Computed values

Q: What does r2SCAN+rVV10 give for the reaction O-Ni(iPr-amd)* + H2 → O-NiH* + HiPr-amd (co-reactant's ligand exchange; following O-H* + Ni(iPr-amd)2 → O-Ni(iPr-amd)* + HiPr-amd; the grafted Ni is bonded to one O and one OH of the surface; iPr-amd = N,N'-diisopropylacetamidinato) on α-cristobalite SiO2(101) with 4.9 single silanols per nm² (1.63 nm² cell) (remark: the reference surface isn't in its lowest form; the reference surface relaxed to a lower form)?
A: The r(Ni-H), bond formed, in the product geometry is 1.52 Å.